According to AM05, Ni12Al2BiSb [Fmm2] (remark: doubtful: it includes the strain energy of another functional's geometry) has an alloy formation enthalpy from the Pmm2 parent compounds Ni6AlBi and Ni6AlSb of 1.385 meV per atom.